Calculated properties

Formula & Space group & Case & Theory & Remark & Result \\
\hline
As1 Nb1 P1 Ta1 & Pc & neutral point defect v$_{\mathrm{As}}$ (site 2 of 2), 32-atom host supercell, chemical potentials taken from the elemental phases & DFT-HSE06 & doubtful: it includes the strain energy of another functional's geometry & energy of formation 4.3 eV \\
gallium aluminum selenide (GaAlSe$_{3}$) & R3c & (11$\bar{2}$0) slab, 9.7 Å thick & DFT-HSE06 & doubtful: the cells may differ in a second way, such as a distortion that only some of them made, so their differences needn't come from the stated change & CBM depth below vacuum 4.1 eV \\